Relaxed structures from a DFT study of an adlayer of MoCp on Si-terminated Mo5Si3(110)

They can include metastable forms and reference structures, such as a clean host or a free molecule. Learned potentials proposed many of the starting structures, and made any amorphous part.

A slab (C5H5Mo51Si40), relaxed in rev-vdW-DF2 with the first 35 atoms held:
101
Lattice="14.0363 0 0 -6.6495 11.9353 0 0 0 27.5" pbc="T T F"
Si 1.071 0.597 6
Si 3.213 1.79 6
Si 5.356 2.984 6
Si 7.498 4.177 6
Si 9.64 5.371 6
Si -2.254 6.564 6
Si -0.111 7.758 6
Si 2.031 8.951 6
Si 4.173 10.145 6
Si 6.316 11.339 6
Mo 5.286 0.589 7.01
Mo 10.893 0.604 7.01
Mo 1.141 2.991 7.01
Mo 9.571 2.977 7.01
Mo -0.181 5.364 7.01
Mo 5.425 5.378 7.01
Mo -4.326 7.765 7.01
Mo 4.104 7.751 7.01
Mo -5.648 10.138 7.01
Mo -0.042 10.152 7.01
Si 8.089 0.597 7.129
Si -1.662 2.984 7.129
Si 2.622 5.371 7.129
Si 6.907 7.758 7.129
Si -2.845 10.145 7.129
Mo 2.634 0.311 8.058
Mo -0.491 0.882 8.058
Mo 6.918 2.699 8.058
Mo 3.793 3.269 8.058
Mo -2.833 5.086 8.058
Mo 8.078 5.656 8.058
Mo 1.451 7.473 8.058
Mo -1.674 8.043 8.058
Mo 5.736 9.86 8.058
Mo 2.611 10.43 8.058
Mo 7.04 0.014 9.424
Mo 9.147 1.181 9.426
Si 4.825 1.393 9.384
Si 1.598 2.171 9.386
Mo 11.323 2.399 9.428
Mo -0.605 3.565 9.422
Si 9.119 3.779 9.378
Si 5.862 4.565 9.377
Mo 1.571 4.78 9.422
Mo 3.673 5.955 9.428
Si -0.624 6.16 9.372
Si -3.877 6.963 9.374
Mo 5.852 7.169 9.427
Mo 7.955 8.342 9.424
Si 3.66 8.557 9.379
Si 0.405 9.347 9.374
Mo -3.909 9.564 9.432
Mo -1.789 10.742 9.431
Si -6.089 10.952 9.385
Si 4.705 11.74 9.377
Mo 13.534 0.898 10.745
Mo 6.928 2.678 10.732
Mo 3.787 3.288 10.745
Mo 11.216 5.059 10.721
Mo 8.069 5.684 10.729
Mo 1.468 7.447 10.722
Mo -1.675 8.047 10.72
Mo 5.749 9.84 10.733
Mo 2.594 10.456 10.73
Mo 2.646 0.286 10.781
Mo 5.32 0.59 11.737
Mo 10.877 0.604 11.722
Mo 1.127 3.016 11.72
Mo 9.573 2.977 11.729
Mo -0.185 5.374 11.731
Mo 5.433 5.389 11.723
Mo 9.684 7.744 11.726
Mo 4.105 7.751 11.729
Mo 8.373 10.112 11.741
Mo -0.012 10.162 11.727
Si 8.086 0.6 11.841
Si -1.661 2.986 11.84
Si 2.62 5.372 11.84
Si 6.907 7.763 11.841
Si -2.806 10.073 11.793
Si 1.009 0.664 12.843
Si 3.192 1.877 12.841
Si 5.374 2.995 12.78
Si 7.5 4.185 12.756
Si 9.646 5.357 12.761
Si -2.258 6.567 12.757
Si -0.111 7.763 12.758
Si 2.041 8.941 12.76
Si 4.167 10.148 12.758
Si 6.297 11.332 12.779
Mo -3.594 11.487 13.589
H -2.366 9.044 14.894
C -2.83 9.986 15.181
H -5.006 9.449 15.338
H -1.081 11.394 15.293
C -4.223 10.198 15.416
C -2.15 11.226 15.394
C 3.526 0.267 15.759
C -4.404 11.568 15.775
H 1.302 0.104 16.037
H 3.728 1.306 16.005

A slab (C5H5Mo51Si40), relaxed in rev-vdW-DF2 with the first 35 atoms held:
101
Lattice="14.0363 0 0 -6.6495 11.9353 0 0 0 27.5" pbc="T T F"
Si 1.071 0.597 6
Si 3.213 1.79 6
Si 5.356 2.984 6
Si 7.498 4.177 6
Si 9.64 5.371 6
Si -2.254 6.564 6
Si -0.111 7.758 6
Si 2.031 8.951 6
Si 4.173 10.145 6
Si 6.316 11.339 6
Mo 5.286 0.589 7.01
Mo 10.893 0.604 7.01
Mo 1.141 2.991 7.01
Mo 9.571 2.977 7.01
Mo -0.181 5.364 7.01
Mo 5.425 5.378 7.01
Mo -4.326 7.765 7.01
Mo 4.104 7.751 7.01
Mo -5.648 10.138 7.01
Mo -0.042 10.152 7.01
Si 8.089 0.597 7.129
Si -1.662 2.984 7.129
Si 2.622 5.371 7.129
Si 6.907 7.758 7.129
Si -2.845 10.145 7.129
Mo 2.634 0.311 8.058
Mo -0.491 0.882 8.058
Mo 6.918 2.699 8.058
Mo 3.793 3.269 8.058
Mo -2.833 5.086 8.058
Mo 8.078 5.656 8.058
Mo 1.451 7.473 8.058
Mo -1.674 8.043 8.058
Mo 5.736 9.86 8.058
Mo 2.611 10.43 8.058
Mo 7.038 0.006 9.422
Mo 9.141 1.181 9.428
Si 4.843 1.385 9.372
Si 1.59 2.188 9.374
Mo 11.319 2.395 9.427
Mo -0.614 3.568 9.424
Si 9.127 3.783 9.379
Si 5.872 4.573 9.374
Mo 1.558 4.79 9.432
Mo 3.679 5.968 9.431
Si -0.622 6.177 9.385
Si -3.865 6.966 9.377
Mo 5.858 7.176 9.424
Mo 7.964 8.343 9.426
Si 3.643 8.554 9.384
Si 0.416 9.332 9.386
Mo -3.896 9.56 9.428
Mo -1.788 10.726 9.423
Si 7.937 10.94 9.378
Si 4.68 11.726 9.377
Mo 2.647 0.286 10.722
Mo -0.5 0.91 10.729
Mo 6.934 2.673 10.723
Mo 3.792 3.273 10.72
Mo -2.82 5.066 10.733
Mo 8.062 5.682 10.73
Mo -1.684 8.059 10.745
Mo 5.746 9.839 10.732
Mo 2.604 10.45 10.745
Mo 1.464 7.447 10.78
Mo 5.282 0.601 11.731
Mo 10.9 0.616 11.723
Mo 1.115 2.971 11.726
Mo 9.572 2.977 11.729
Mo -0.195 5.339 11.742
Mo 5.456 5.389 11.727
Mo 4.138 7.75 11.736
Mo 9.694 7.765 11.722
Mo -5.645 10.139 11.729
Mo -0.055 10.177 11.72
Si 8.087 0.598 11.84
Si -1.662 2.99 11.841
Si 2.662 5.299 11.793
Si 6.904 7.762 11.841
Si -2.843 10.147 11.84
Si 1.077 0.584 12.761
Si 3.209 1.794 12.757
Si 5.356 2.99 12.759
Si 7.508 4.167 12.76
Si 9.634 5.374 12.758
Si -2.272 6.558 12.779
Si -0.173 7.826 12.842
Si 2.01 9.039 12.84
Si 4.191 10.156 12.78
Si 6.318 11.346 12.756
Mo 1.873 6.713 13.589
H 3.112 4.277 14.895
C 2.643 5.217 15.181
H 0.47 4.668 15.336
H 4.385 6.631 15.294
C 1.249 5.421 15.415
C 3.317 6.459 15.395
C 1.061 6.79 15.775
C 2.338 7.431 15.76
H 0.115 7.256 16.036
H 2.535 8.47 16.008

A slab (C10H10Mo52Si40), relaxed in rev-vdW-DF2 with the first 35 atoms held:
112
Lattice="14.0363 0 0 -6.6495 11.9353 0 0 0 27.5" pbc="T T F"
Si 1.071 0.597 6
Si 3.213 1.79 6
Si 5.356 2.984 6
Si 7.498 4.177 6
Si 9.64 5.371 6
Si -2.254 6.564 6
Si -0.111 7.758 6
Si 2.031 8.951 6
Si 4.173 10.145 6
Si 6.316 11.339 6
Mo 5.286 0.589 7.01
Mo 10.893 0.604 7.01
Mo 1.141 2.991 7.01
Mo 9.571 2.977 7.01
Mo -0.181 5.364 7.01
Mo 5.425 5.378 7.01
Mo -4.326 7.765 7.01
Mo 4.104 7.751 7.01
Mo -5.648 10.138 7.01
Mo -0.042 10.152 7.01
Si 8.089 0.597 7.129
Si -1.662 2.984 7.129
Si 2.622 5.371 7.129
Si 6.907 7.758 7.129
Si -2.845 10.145 7.129
Mo 2.634 0.311 8.058
Mo -0.491 0.882 8.058
Mo 6.918 2.699 8.058
Mo 3.793 3.269 8.058
Mo -2.833 5.086 8.058
Mo 8.078 5.656 8.058
Mo 1.451 7.473 8.058
Mo -1.674 8.043 8.058
Mo 5.736 9.86 8.058
Mo 2.611 10.43 8.058
Mo 7.042 0.009 9.419
Mo 9.144 1.181 9.426
Si 4.828 1.383 9.377
Si 1.598 2.171 9.381
Mo 11.321 2.395 9.428
Mo -0.611 3.564 9.419
Si 9.122 3.782 9.38
Si 5.862 4.564 9.374
Mo 1.561 4.782 9.424
Mo 3.677 5.965 9.432
Si -0.615 6.17 9.377
Si -3.863 6.967 9.373
Mo 5.856 7.172 9.425
Mo 7.959 8.341 9.424
Si 3.646 8.555 9.384
Si 0.416 9.331 9.381
Mo -3.906 9.563 9.433
Mo -1.783 10.736 9.424
Si -6.092 10.949 9.384
Si 4.693 11.731 9.375
Mo -0.499 0.9 10.746
Mo 6.932 2.678 10.728
Mo 3.8 3.262 10.74
Mo -2.822 5.064 10.727
Mo 8.064 5.686 10.738
Mo -1.669 8.034 10.739
Mo 5.745 9.845 10.739
Mo 2.601 10.449 10.747
Mo 2.644 0.286 10.777
Mo 1.466 7.447 10.777
Mo 5.32 0.599 11.736
Mo 10.885 0.615 11.713
Mo 1.1 2.993 11.717
Mo 9.572 2.978 11.729
Mo -0.206 5.341 11.738
Mo 5.46 5.401 11.72
Mo 9.671 7.748 11.721
Mo 4.134 7.754 11.736
Mo 8.373 10.115 11.738
Mo -0.022 10.188 11.717
Si 8.088 0.603 11.842
Si -1.665 2.989 11.842
Si 2.66 5.296 11.785
Si 6.902 7.769 11.843
Si -2.8 10.073 11.785
Si 3.187 1.872 12.839
Si 5.373 2.998 12.781
Si 7.508 4.174 12.763
Si 9.64 5.36 12.765
Si -2.274 6.559 12.781
Si -0.166 7.823 12.839
Si 4.183 10.161 12.785
Si 6.297 11.34 12.783
Si 1.01 0.652 12.853
Si 2.018 9.03 12.851
Mo 1.879 6.7 13.589
Mo -3.586 11.476 13.589
H 3.322 4.375 14.867
H -2.224 9.104 14.868
C 2.759 5.256 15.169
C -2.747 10.01 15.17
H 0.646 4.496 15.267
H 4.351 6.833 15.341
H -4.886 9.333 15.302
H -1.092 11.525 15.309
C 1.346 5.319 15.383
C 3.304 6.554 15.418
C -4.153 10.13 15.398
C -2.148 11.287 15.404
C 3.464 0.26 15.774
C 1.02 6.656 15.76
C 2.228 7.418 15.784
C -4.423 11.481 15.77
H 3.597 1.306 16.034
H 0.027 7.022 16.007
H -5.398 11.888 16.024
H 2.317 8.467 16.053

A slab (C10H10Mo52Si40), relaxed in rev-vdW-DF2 with the first 35 atoms held:
112
Lattice="14.0363 0 0 -6.6495 11.9353 0 0 0 27.5" pbc="T T F"
Si 1.071 0.597 6
Si 3.213 1.79 6
Si 5.356 2.984 6
Si 7.498 4.177 6
Si 9.64 5.371 6
Si -2.254 6.564 6
Si -0.111 7.758 6
Si 2.031 8.951 6
Si 4.173 10.145 6
Si 6.316 11.339 6
Mo 5.286 0.589 7.01
Mo 10.893 0.604 7.01
Mo 1.141 2.991 7.01
Mo 9.571 2.977 7.01
Mo -0.181 5.364 7.01
Mo 5.425 5.378 7.01
Mo -4.326 7.765 7.01
Mo 4.104 7.751 7.01
Mo -5.648 10.138 7.01
Mo -0.042 10.152 7.01
Si 8.089 0.597 7.129
Si -1.662 2.984 7.129
Si 2.622 5.371 7.129
Si 6.907 7.758 7.129
Si -2.845 10.145 7.129
Mo 2.634 0.311 8.058
Mo -0.491 0.882 8.058
Mo 6.918 2.699 8.058
Mo 3.793 3.269 8.058
Mo -2.833 5.086 8.058
Mo 8.078 5.656 8.058
Mo 1.451 7.473 8.058
Mo -1.674 8.043 8.058
Mo 5.736 9.86 8.058
Mo 2.611 10.43 8.058
Mo 7.042 0.01 9.419
Mo 9.144 1.181 9.426
Si 4.829 1.383 9.377
Si 1.598 2.171 9.381
Mo 11.321 2.396 9.428
Mo -0.611 3.564 9.419
Si 9.123 3.782 9.38
Si 5.862 4.564 9.374
Mo 1.561 4.782 9.424
Mo 3.678 5.965 9.432
Si -0.615 6.169 9.377
Si -3.863 6.967 9.373
Mo 5.856 7.172 9.425
Mo 7.959 8.341 9.424
Si 3.646 8.555 9.384
Si 0.416 9.331 9.381
Mo -3.906 9.563 9.432
Mo -1.783 10.736 9.424
Si -6.092 10.949 9.384
Si 4.693 11.731 9.375
Mo -0.499 0.9 10.746
Mo 6.932 2.678 10.728
Mo 3.8 3.262 10.74
Mo -2.822 5.064 10.728
Mo 8.064 5.686 10.737
Mo -1.669 8.034 10.739
Mo 5.745 9.845 10.739
Mo 2.602 10.449 10.747
Mo 2.644 0.286 10.777
Mo 1.466 7.447 10.777
Mo 5.32 0.6 11.736
Mo 10.885 0.615 11.713
Mo 1.1 2.993 11.717
Mo 9.572 2.978 11.729
Mo -0.206 5.341 11.738
Mo 5.46 5.401 11.721
Mo 9.671 7.748 11.72
Mo 4.134 7.754 11.736
Mo 8.374 10.115 11.738
Mo -0.021 10.188 11.716
Si 8.088 0.603 11.842
Si -1.665 2.989 11.842
Si 2.66 5.296 11.786
Si 6.902 7.769 11.843
Si -2.8 10.073 11.785
Si 3.187 1.871 12.839
Si 5.372 2.998 12.781
Si 7.508 4.174 12.763
Si 9.64 5.36 12.765
Si -2.274 6.559 12.781
Si -0.166 7.824 12.839
Si 4.183 10.161 12.785
Si 6.297 11.34 12.783
Si 1.011 0.651 12.853
Si 2.018 9.031 12.851
Mo 1.879 6.701 13.59
Mo -3.585 11.476 13.589
H 3.287 4.355 14.869
H -2.222 9.102 14.865
C 2.74 5.247 15.17
C -2.744 10.008 15.168
H 0.614 4.525 15.279
H 4.361 6.796 15.331
H -4.883 9.331 15.3
H -1.09 11.523 15.307
C 1.33 5.335 15.389
C 3.309 6.536 15.414
C -4.15 10.127 15.397
C -2.146 11.285 15.402
C 3.466 0.257 15.774
C 1.028 6.679 15.764
C 2.251 7.421 15.78
C -4.421 11.477 15.77
H 3.6 1.303 16.035
H 0.043 7.064 16.014
H 2.359 8.469 16.045
H -5.395 11.885 16.026

A slab (C10H10Mo52Si40), relaxed in rev-vdW-DF2 with the first 35 atoms held:
112
Lattice="14.0363 0 0 -6.6495 11.9353 0 0 0 27.5" pbc="T T F"
Si 1.071 0.597 6
Si 3.213 1.79 6
Si 5.356 2.984 6
Si 7.498 4.177 6
Si 9.64 5.371 6
Si -2.254 6.564 6
Si -0.111 7.758 6
Si 2.031 8.951 6
Si 4.173 10.145 6
Si 6.316 11.339 6
Mo 5.286 0.589 7.01
Mo 10.893 0.604 7.01
Mo 1.141 2.991 7.01
Mo 9.571 2.977 7.01
Mo -0.181 5.364 7.01
Mo 5.425 5.378 7.01
Mo -4.326 7.765 7.01
Mo 4.104 7.751 7.01
Mo -5.648 10.138 7.01
Mo -0.042 10.152 7.01
Si 8.089 0.597 7.129
Si -1.662 2.984 7.129
Si 2.622 5.371 7.129
Si 6.907 7.758 7.129
Si -2.845 10.145 7.129
Mo 2.634 0.311 8.058
Mo -0.491 0.882 8.058
Mo 6.918 2.699 8.058
Mo 3.793 3.269 8.058
Mo -2.833 5.086 8.058
Mo 8.078 5.656 8.058
Mo 1.451 7.473 8.058
Mo -1.674 8.043 8.058
Mo 5.736 9.86 8.058
Mo 2.611 10.43 8.058
Mo 7.036 0.009 9.428
Mo 9.141 1.177 9.419
Si 4.838 1.395 9.38
Si 1.577 2.177 9.374
Mo 11.313 2.395 9.424
Mo -0.607 3.578 9.432
Si 9.136 3.782 9.377
Si 5.889 4.58 9.373
Mo 1.572 4.785 9.425
Mo 3.675 5.954 9.424
Si -0.638 6.168 9.384
Si -3.868 6.944 9.381
Mo 5.846 7.176 9.432
Mo 7.969 8.349 9.424
Si 3.66 8.562 9.384
Si 0.409 9.344 9.375
Mo -3.892 9.558 9.419
Mo -1.79 10.729 9.426
Si 7.931 10.931 9.377
Si 4.7 11.719 9.381
Mo 2.647 0.291 10.728
Mo -0.485 0.875 10.74
Mo 6.93 2.677 10.728
Mo 3.78 3.299 10.737
Mo 8.083 5.647 10.739
Mo 1.461 7.458 10.739
Mo -1.683 8.062 10.747
Mo 2.603 10.448 10.746
Mo -2.818 5.06 10.777
Mo 5.746 9.834 10.777
Mo 5.287 0.591 11.729
Mo 10.851 0.606 11.716
Mo 1.175 3.014 11.721
Mo 9.546 2.954 11.739
Mo -0.15 5.366 11.735
Mo 5.386 5.361 11.72
Mo 4.089 7.728 11.738
Mo -4.306 7.802 11.716
Mo -5.614 10.148 11.736
Mo -0.049 10.164 11.713
Si 8.087 0.602 11.842
Si 12.41 2.908 11.786
Si 2.618 5.382 11.843
Si 6.952 7.686 11.785
Si -2.846 10.152 11.842
Si 1.087 0.611 12.782
Si 3.223 1.787 12.763
Si 5.355 2.974 12.765
Si 7.478 4.172 12.781
Si 9.586 5.438 12.84
Si -0.101 7.774 12.784
Si 2.012 8.953 12.783
Si 6.29 11.418 12.839
Si -2.266 6.644 12.851
Si 4.113 10.2 12.853
Mo -2.405 4.315 13.59
Mo 6.164 9.087 13.589
H 12.902 1.893 14.868
H 7.477 6.685 14.864
C 12.421 2.821 15.171
C 6.977 7.603 15.167
H 10.253 2.243 15.317
H 0.107 4.26 15.295
H 4.823 6.975 15.305
H 8.665 9.08 15.301
C 11.023 3.005 15.408
C -0.959 4.071 15.395
C 5.574 7.754 15.399
C 7.604 8.866 15.4
C 10.817 4.368 15.777
C -1.95 5.027 15.767
C 5.335 9.111 15.772
C 6.589 9.797 15.772
H 9.865 4.82 16.04
H -1.768 6.068 16.02
H 4.371 9.541 16.03
H 6.747 10.841 16.031

A slab (C10H10Mo52Si40), relaxed in rev-vdW-DF2 with the first 35 atoms held:
112
Lattice="14.0363 0 0 -6.6495 11.9353 0 0 0 27.5" pbc="T T F"
Si 1.071 0.597 6
Si 3.213 1.79 6
Si 5.356 2.984 6
Si 7.498 4.177 6
Si 9.64 5.371 6
Si -2.254 6.564 6
Si -0.111 7.758 6
Si 2.031 8.951 6
Si 4.173 10.145 6
Si 6.316 11.339 6
Mo 5.286 0.589 7.01
Mo 10.893 0.604 7.01
Mo 1.141 2.991 7.01
Mo 9.571 2.977 7.01
Mo -0.181 5.364 7.01
Mo 5.425 5.378 7.01
Mo -4.326 7.765 7.01
Mo 4.104 7.751 7.01
Mo -5.648 10.138 7.01
Mo -0.042 10.152 7.01
Si 8.089 0.597 7.129
Si -1.662 2.984 7.129
Si 2.622 5.371 7.129
Si 6.907 7.758 7.129
Si -2.845 10.145 7.129
Mo 2.634 0.311 8.058
Mo -0.491 0.882 8.058
Mo 6.918 2.699 8.058
Mo 3.793 3.269 8.058
Mo -2.833 5.086 8.058
Mo 8.078 5.656 8.058
Mo 1.451 7.473 8.058
Mo -1.674 8.043 8.058
Mo 5.736 9.86 8.058
Mo 2.611 10.43 8.058
Mo 7.042 0.009 9.419
Mo 9.144 1.181 9.426
Si 4.829 1.383 9.377
Si 1.598 2.171 9.381
Mo 11.321 2.396 9.428
Mo -0.611 3.564 9.419
Si 9.122 3.782 9.38
Si 5.862 4.564 9.374
Mo 1.561 4.782 9.424
Mo 3.677 5.965 9.432
Si -0.615 6.169 9.377
Si -3.863 6.967 9.373
Mo 5.856 7.172 9.425
Mo 7.959 8.341 9.424
Si 3.646 8.555 9.384
Si 0.416 9.331 9.381
Mo -3.906 9.563 9.433
Mo -1.783 10.736 9.424
Si -6.092 10.949 9.384
Si 4.693 11.731 9.375
Mo -0.499 0.899 10.746
Mo 6.932 2.678 10.728
Mo 3.8 3.262 10.739
Mo -2.822 5.064 10.728
Mo 8.064 5.686 10.737
Mo -1.669 8.034 10.739
Mo 5.745 9.845 10.739
Mo 2.602 10.449 10.747
Mo 2.644 0.286 10.777
Mo 1.466 7.447 10.777
Mo 5.32 0.6 11.736
Mo 10.885 0.615 11.713
Mo 1.1 2.993 11.716
Mo 9.572 2.978 11.729
Mo -0.206 5.341 11.738
Mo 5.46 5.401 11.721
Mo 9.671 7.748 11.721
Mo 4.134 7.754 11.735
Mo 8.373 10.115 11.738
Mo -0.021 10.188 11.716
Si 8.087 0.603 11.842
Si -1.665 2.989 11.842
Si 2.66 5.296 11.786
Si 6.902 7.769 11.843
Si -2.8 10.073 11.785
Si 3.187 1.872 12.839
Si 5.372 2.998 12.781
Si 7.508 4.174 12.763
Si 9.64 5.361 12.765
Si -2.274 6.559 12.781
Si -0.166 7.824 12.839
Si 4.183 10.161 12.785
Si 6.297 11.34 12.783
Si 1.01 0.651 12.853
Si 2.018 9.031 12.851
Mo 1.879 6.701 13.59
Mo -3.585 11.477 13.589
H 3.286 4.354 14.868
H -2.188 9.126 14.87
C 2.739 5.246 15.17
C -2.727 10.023 15.172
H 0.613 4.525 15.278
H 4.36 6.794 15.332
H -4.855 9.311 15.296
H -1.098 11.566 15.316
C 1.329 5.335 15.388
C 3.309 6.534 15.414
C -4.136 10.119 15.396
C -2.15 11.31 15.408
C 3.446 0.265 15.775
C 1.028 6.678 15.763
C 2.25 7.419 15.781
C -4.429 11.465 15.767
H 3.56 1.313 16.037
H 0.043 7.063 16.014
H 2.358 8.467 16.046
H -5.411 11.856 16.019

A slab (C15H15Mo53Si40), relaxed in rev-vdW-DF2 with the first 35 atoms held:
123
Lattice="14.0363 0 0 -6.6495 11.9353 0 0 0 27.5" pbc="T T F"
Si 1.071 0.597 6
Si 3.213 1.79 6
Si 5.356 2.984 6
Si 7.498 4.177 6
Si 9.64 5.371 6
Si -2.254 6.564 6
Si -0.111 7.758 6
Si 2.031 8.951 6
Si 4.173 10.145 6
Si 6.316 11.339 6
Mo 5.286 0.589 7.01
Mo 10.893 0.604 7.01
Mo 1.141 2.991 7.01
Mo 9.571 2.977 7.01
Mo -0.181 5.364 7.01
Mo 5.425 5.378 7.01
Mo -4.326 7.765 7.01
Mo 4.104 7.751 7.01
Mo -5.648 10.138 7.01
Mo -0.042 10.152 7.01
Si 8.089 0.597 7.129
Si -1.662 2.984 7.129
Si 2.622 5.371 7.129
Si 6.907 7.758 7.129
Si -2.845 10.145 7.129
Mo 2.634 0.311 8.058
Mo -0.491 0.882 8.058
Mo 6.918 2.699 8.058
Mo 3.793 3.269 8.058
Mo -2.833 5.086 8.058
Mo 8.078 5.656 8.058
Mo 1.451 7.473 8.058
Mo -1.674 8.043 8.058
Mo 5.736 9.86 8.058
Mo 2.611 10.43 8.058
Mo 7.025 0.011 9.428
Mo 9.14 1.194 9.427
Si 4.842 1.392 9.372
Si 1.596 2.188 9.378
Mo 11.321 2.389 9.43
Mo -0.599 3.562 9.431
Si 9.119 3.788 9.384
Si 5.879 4.556 9.38
Mo 1.562 4.797 9.432
Mo 3.684 5.964 9.43
Si -0.636 6.171 9.382
Si -3.879 6.962 9.374
Mo 5.861 7.172 9.418
Mo 7.963 8.341 9.422
Si 3.654 8.549 9.373
Si 0.419 9.336 9.379
Mo -3.899 9.557 9.424
Mo -1.795 10.725 9.418
Si -6.102 10.952 9.383
Si 4.691 11.73 9.377
Mo 2.648 0.294 10.733
Mo 3.783 3.258 10.731
Mo -2.836 5.092 10.738
Mo 5.743 9.835 10.734
Mo 2.628 10.434 10.727
Mo -0.503 0.902 10.774
Mo 6.941 2.682 10.777
Mo 8.059 5.673 10.755
Mo 1.452 7.443 10.774
Mo -1.678 8.07 10.751
Mo 5.272 0.585 11.727
Mo 10.915 0.637 11.734
Mo 1.101 2.987 11.738
Mo 9.57 2.96 11.742
Mo -0.162 5.367 11.746
Mo 5.445 5.412 11.715
Mo 4.122 7.752 11.726
Mo 9.71 7.763 11.72
Mo -5.63 10.104 11.716
Mo -0.085 10.164 11.712
Si 8.147 0.529 11.787
Si -1.701 3.069 11.794
Si 2.651 5.289 11.803
Si 6.902 7.76 11.845
Si -2.845 10.153 11.845
Si 1.137 0.5 12.84
Si 3.198 1.794 12.796
Si 5.283 3.067 12.826
Si 9.649 5.376 12.792
Si -2.262 6.566 12.791
Si 2.003 9.059 12.806
Si 4.18 10.152 12.793
Si 6.357 11.233 12.842
Si 7.475 4.233 12.877
Si -0.157 7.828 12.872
Mo -0.903 1.63 13.588
Mo 7.268 1.876 13.603
Mo 1.937 6.761 13.605
H 0.631 11.049 14.9
H -1.372 4.271 14.967
H 3.035 4.348 15.038
H 4.587 6.564 15.086
C 7.307 0.157 15.207
H 9.498 0.593 15.229
H 10.697 2.473 15.169
C -1.24 3.227 15.245
C 2.7 5.356 15.28
C 3.522 6.525 15.302
H 5.135 0.674 15.405
C 8.482 0.945 15.382
C 11.745 2.269 15.356
C 6.175 0.982 15.464
C -0.006 2.56 15.515
H 0.987 2.997 15.502
C 1.366 5.751 15.614
C 2.695 7.637 15.641
C 12.325 1.012 15.693
H 0.503 5.104 15.703
H 3.031 8.665 15.749
C -0.299 1.193 15.803
C 6.651 2.282 15.818
C 8.078 2.263 15.755
C 1.366 7.158 15.842
H 11.792 0.077 15.85
H 8.73 3.104 15.974
H 0.425 0.426 16.063
H 6.037 3.136 16.094
H 0.506 7.757 16.129

A slab (C15H15Mo53Si40), relaxed in rev-vdW-DF2 with the first 35 atoms held:
123
Lattice="14.0363 0 0 -6.6495 11.9353 0 0 0 27.5" pbc="T T F"
Si 1.071 0.597 6
Si 3.213 1.79 6
Si 5.356 2.984 6
Si 7.498 4.177 6
Si 9.64 5.371 6
Si -2.254 6.564 6
Si -0.111 7.758 6
Si 2.031 8.951 6
Si 4.173 10.145 6
Si 6.316 11.339 6
Mo 5.286 0.589 7.01
Mo 10.893 0.604 7.01
Mo 1.141 2.991 7.01
Mo 9.571 2.977 7.01
Mo -0.181 5.364 7.01
Mo 5.425 5.378 7.01
Mo -4.326 7.765 7.01
Mo 4.104 7.751 7.01
Mo -5.648 10.138 7.01
Mo -0.042 10.152 7.01
Si 8.089 0.597 7.129
Si -1.662 2.984 7.129
Si 2.622 5.371 7.129
Si 6.907 7.758 7.129
Si -2.845 10.145 7.129
Mo 2.634 0.311 8.058
Mo -0.491 0.882 8.058
Mo 6.918 2.699 8.058
Mo 3.793 3.269 8.058
Mo -2.833 5.086 8.058
Mo 8.078 5.656 8.058
Mo 1.451 7.473 8.058
Mo -1.674 8.043 8.058
Mo 5.736 9.86 8.058
Mo 2.611 10.43 8.058
Mo 7.03 0.008 9.427
Mo 9.149 1.186 9.427
Si 4.849 1.393 9.377
Si 1.596 2.185 9.366
Mo 11.325 2.396 9.421
Mo -0.612 3.567 9.42
Si 9.116 3.771 9.376
Si 5.884 4.558 9.38
Mo 1.562 4.785 9.432
Mo 3.681 5.961 9.419
Si -0.617 6.178 9.386
Si 10.157 6.954 9.365
Mo 5.849 7.173 9.423
Mo 7.965 8.35 9.431
Si 3.655 8.552 9.382
Si 0.426 9.339 9.381
Mo -3.895 9.56 9.421
Mo -1.791 10.726 9.42
Si 7.924 10.938 9.386
Si 4.689 11.713 9.382
Mo 2.638 0.293 10.732
Mo -0.49 0.916 10.742
Mo 3.803 3.259 10.741
Mo -2.819 5.073 10.733
Mo 8.083 5.646 10.741
Mo -1.695 8.062 10.742
Mo 6.932 2.671 10.775
Mo 1.474 7.463 10.775
Mo 5.732 9.833 10.776
Mo 2.618 10.414 10.765
Mo 5.265 0.569 11.737
Mo 10.914 0.649 11.715
Mo 1.103 2.994 11.697
Mo 9.601 2.988 11.735
Mo -0.195 5.362 11.744
Mo 5.424 5.384 11.723
Mo -4.308 7.796 11.695
Mo -5.634 10.146 11.74
Mo -0.09 10.153 11.716
Si 8.132 0.518 11.785
Si -1.666 3.003 11.844
Si 2.677 5.305 11.778
Mo 4.127 7.712 11.752
Si 6.94 7.681 11.788
Si -2.856 10.159 11.843
Si 1.086 0.612 12.794
Si 3.193 1.789 12.777
Si 9.651 5.393 12.78
Si -2.276 6.568 12.791
Si -0.189 7.837 12.842
Si 6.292 11.452 12.834
Si 5.301 3.035 12.855
Si 7.485 4.251 12.854
Si 1.989 8.993 12.864
Si 4.151 10.213 12.861
Mo 7.353 1.918 13.594
Mo 1.788 6.621 13.602
Mo 6.264 9.139 13.603
H 1.999 3.829 14.836
H 7.864 6.918 14.887
H 2.041 11.463 14.855
H -5.119 9.407 15.073
C 8.18 0.438 15.166
C 1.923 4.865 15.159
C 7.329 7.819 15.182
H 9.853 1.933 15.305
H -0.291 5.193 15.301
H 4.065 5.476 15.262
C 7.886 9.133 15.274
H -0.618 11.724 15.297
C 6.775 0.575 15.4
C 8.795 1.707 15.404
C 0.718 5.585 15.399
C 3.02 5.744 15.393
C 5.95 7.897 15.544
H 5.258 7.065 15.57
C 6.847 10.02 15.688
C 6.523 1.928 15.777
C 7.77 2.627 15.78
C 1.07 6.91 15.802
C 2.495 7.012 15.785
C 5.651 9.257 15.854
H 6.956 11.086 15.87
H 5.554 2.346 16.037
H 7.917 3.671 16.042
H 3.069 7.897 16.04
H 0.377 7.699 16.081
H 4.691 9.651 16.177
